SH-decorated Ge dangling bond with three Ge back-bonds near the HfO$_2$/Ge(001) interface, in the germanium layer, 0.6 Å away from interface 2 with HfO$_2$, bottom (001) face; DFT-r2SCAN (remark: one site in one model; the site was built around H, so may be tight; a lower structure may be missing; the passivant also bonds to other atoms; includes a wider rearrangement of the stack; a nearby site is lower; a lower state of another sort isn't counted; its depth differs with its charge; not checked against measurements); passivation reaction energy (negative if exothermic) exchanging atoms with orthorhombic S8 and H2 molecules (Fermi level at mid-gap of Ge): -1.46 eV; passivation energy with H$_2$S, releasing 1/2 H$_2$ (negative if exothermic, Fermi level at Ge midgap): -1.18 eV